formula; symmetry; case; functional; result
tantalum disilicide; Cmcm; -; DFT (PBEsol); N(E) within ~0.2 eV of EF 0.425 states/eV per atom
AlGaSe5; I-4; at 0.5 GPa; hybrid DFT (HSE06); calculated lowest direct band-gap energy E_dir 2.488 eV